First-principles data

Within r²SCAN+rVV10, CH6F6N3P (space group R-3m) is found to have a valence-band hole effective mass within the ab plane of 20 mₑ and a hole mass parallel to the c-axis of 30 mₑ.

Within r²SCAN, Li2Cu5Si4O14 (space group P-1, no. 2) is found to have a hole mass 20° off [101] of 5.1 mₑ, a hole mass 20° off [1−1−1] of 7.5 mₑ and a hole mass m_h at 20° off the b-axis of 12 mₑ.

Within r²SCAN, TiSnO4 (space group Cm) is found to have a hole effective mass along [010] of 1.6 mₑ, a hole effective mass m_h* at 17° from [001] of 1.6 mₑ and a hole effective mass m_h* at 17° from the (100) normal of 2.1 mₑ.

Within r²SCAN+rVV10, KLiIBr (space group P3m1, no. 156) is found to have a valence-band hole effective mass within the ab plane of 2.5 mₑ and a hole mass parallel to the c-axis of 4.2 mₑ.

Within r²SCAN+rVV10, RaMgBiH (space group P3m1) is found to have a valence-band hole effective mass within the ab plane of 0.53 mₑ and a hole mass parallel to the c-axis of 4.8 mₑ.

SbAsTe3 (space group Pnma, no. 62) was studied in r²SCAN+rVV10, where its effective mass of holes in the a direction equals 0.12 mₑ, its hole effective mass along [010] equals 0.36 mₑ and its hole mass parallel to the c-axis equals 0.37 mₑ.

Rb2TeI2Br4 (space group I4/mmm, no. 139) was studied in r²SCAN+rVV10, where its valence-band hole effective mass within the ab plane equals 1.8 mₑ and its hole mass parallel to the c-axis equals 0.53 mₑ.

Within r²SCAN+U+rVV10, Cd5MnBr12 (space group C2/m, no. 12) is found to have a hole effective mass along [010] of 5.2 mₑ and a hole effective mass m_h* at 5° from [001] of 27 mₑ.

Ba2SnSb2 (space group Cmc2_1, no. 36) was studied in r²SCAN+rVV10, where its effective mass of holes in the a direction equals 0.18 mₑ, its hole effective mass along [010] equals 0.19 mₑ and its hole mass parallel to the c-axis equals 1.1 mₑ.

Within r²SCAN+rVV10, C12H19Cl3O2 (space group P2_1, no. 4) is found to have a m_h* along [10−1] of 13 mₑ and a hole effective mass along [010] of 28 mₑ.

Within r²SCAN, HoErCF2 (space group P3m1, no. 156) is found to have a valence-band hole effective mass within the ab plane of 1.6 mₑ and a hole mass parallel to the c-axis of 16 mₑ.

Within r²SCAN+rVV10, C14H14CdO8 (space group P-1, no. 2) is found to have a hole effective mass at 4° from the normal to the ac plane of 4.3 mₑ and an effective mass of holes in the a direction of 5.3 mₑ.

BaMgGeSe4 (space group P2_1/m, no. 11) was studied in r²SCAN+rVV10, where its hole effective mass along [010] equals 0.35 mₑ, its effective mass of holes in the a direction equals 2.4 mₑ and its effective hole mass along the ab-plane normal equals 44 mₑ.

Within r²SCAN+rVV10, Cu2CrS4 (space group I-42m, no. 121) is found to have a valence-band hole effective mass within the ab plane of 0.62 mₑ.

C6H7BrO3 (space group P2_12_12_1, no. 19) was studied in r²SCAN+rVV10, where its hole mass parallel to the c-axis equals 6.0 mₑ, its effective mass of holes in the a direction equals 6.6 mₑ and its hole effective mass along [010] equals 11 mₑ.

BaLaAgSe3 (space group Pnma) was studied in r²SCAN+rVV10, where its hole mass parallel to the c-axis equals 0.53 mₑ, its hole effective mass along [010] equals 1.2 mₑ and its effective mass of holes in the a direction equals 1.4 mₑ.

NaV(HPO4)2 (space group C2/c, no. 15) was studied in r²SCAN+U, where its hole mass parallel to the c-axis equals 6.6 mₑ.

Within r²SCAN+rVV10, Rb2TiSb2Se6 (space group C2/m, no. 12) is found to have a hole effective mass along [010] of 0.13 mₑ, an effective mass of holes in the a direction of 0.23 mₑ and an effective hole mass along the ab-plane normal of 6.0 mₑ.

Within r²SCAN+U, RbAcMo2O7 (space group P4/mmm, no. 123) is found to have a valence-band hole effective mass within the ab plane of 1.5 mₑ.

Within r²SCAN, strontium pyrotantalate (Sr2Ta2O7) (space group Cmc2_1, no. 36) is found to have a hole mass parallel to the c-axis of 1.4 mₑ, a hole effective mass along [010] of 3.8 mₑ and an effective mass of holes in the a direction of 24 mₑ.

Within r²SCAN, KAg(SO4)2 (space group P-1, no. 2) is found to have a hole mass 9° off [110] of 2.4 mₑ, a hole mass 20° off [1−10] of 7.0 mₑ and a hole effective mass m_h* at 12° from [001] of 12 mₑ.

Within r²SCAN+U, CaVF4 (space group I4_1md, no. 109) is found to have a valence-band hole effective mass within the ab plane of 28 mₑ and a hole mass parallel to the c-axis of 47 mₑ.

Ba2AuO3 (space group Cmcm, no. 63) was studied in r²SCAN, where its hole effective mass along [010] equals 2.1 mₑ, its hole mass parallel to the c-axis equals 11 mₑ and its effective mass of holes in the a direction equals 30 mₑ.

Li2Mn3PuS6 (space group C2/m, no. 12) was studied in r²SCAN, where its hole mass 2° off [101] equals 0.87 mₑ, its hole effective mass along [010] equals 3.0 mₑ and its hole mass 2° off [10−1] equals 3.4 mₑ.

Within r²SCAN+rVV10, C8H10Br2CdN6O2 (space group P-1, no. 2) is found to have a m_h at 4° to [100] of 3.9 mₑ and a hole effective mass at 5° from the normal to the ac plane of 17 mₑ.

Within r²SCAN+rVV10, C14H12ClN5 (space group P-1) is found to have a hole mass 8° off [1−10] of 11 mₑ and a hole mass 8° off [110] of 19 mₑ.

CaAu2F8 (space group P4/mcc, no. 124) was studied in r²SCAN, where its valence-band hole effective mass within the ab plane equals 4.0 mₑ and its hole mass parallel to the c-axis equals 3.4 mₑ.

CsTlFe2Br8 (space group P-1, no. 2) was studied in r²SCAN+U+rVV10, where its hole mass 24° off [01−1] equals 2.1 mₑ, its hole mass 25° off [1−1−1] equals 3.6 mₑ and its hole mass 19° off [111] equals 20 mₑ.

C13H8F2N4S (space group C2/c, no. 15) was studied in r²SCAN+rVV10, where its hole mass parallel to the c-axis equals 2.6 mₑ.

Within r²SCAN+U, LiLa2WO6 (space group P21/c) is found to have a hole effective mass along [010] of 9.1 mₑ and a hole effective mass m_h* at 16° from the (100) normal of 13 mₑ.

Within r²SCAN, PrCrO4Cl (space group C2/m) is found to have a hole mass parallel to the c-axis of 0.58 mₑ.

Within r²SCAN, Cu2GaSbS4 (space group Pmn21) is found to have an effective mass of holes in the a direction of 1.6 mₑ, a hole mass parallel to the c-axis of 1.8 mₑ and a hole effective mass along [010] of 2.3 mₑ.